DFT results

AlAsS3Se (P1, No. 1)
functional: PBEsol
elastic Debye temperature: 225.2 K

GaAl2As3 (Immm)
functional: r²SCAN
elastic Debye temperature: 312.6 K

TiZn2Sb (I-4m2, No. 119)
functional: PBEsol
elastic Debye temperature: 380.6 K

CoIn2 (P4/mmm)
functional: HSE06
elastic Debye temperature: 302.7 K

CsClF2 (C2/m)
functional: PBEsol
elastic Debye temperature: 109.9 K

TaTi3Au2 (Amm2, No. 38)
functional: PBEsol
elastic Debye temperature: 255.1 K

ordered Ta0.25Nb0.75Mo (Pmmm, No. 47)
functional: HSE06
elastic Debye temperature: 350.9 K

SrMg5Sb4 (P-3m1, No. 164)
functional: PBEsol
elastic Debye temperature: 244.9 K

K2SbO3F (I4mm)
functional: PBEsol
elastic Debye temperature: 403.6 K

VWMoSi6 (Fmm2, No. 42)
functional: PBEsol
elastic Debye temperature: 681.7 K

ordered MgSn0.5Si0.5O3 (C2/m, No. 12)
functional: PBEsol
elastic Debye temperature: 510.7 K

ordered LiAl0.5In0.5Se2 (I-4, No. 82)
functional: HISS
elastic Debye temperature: 245.4 K

Sr2LuWO6 (C2/m)
functional: PBEsol
elastic Debye temperature: 383.1 K

Mg4CdS5 (I-4m2)
functional: PBEsol
elastic Debye temperature: 305.5 K

BaAu (P6_3/mmc, No. 194)
functional: HSE06
elastic Debye temperature: 97.34 K

In2GaAs2Sb (Cm, No. 8)
functional: PBEsol
elastic Debye temperature: 241.7 K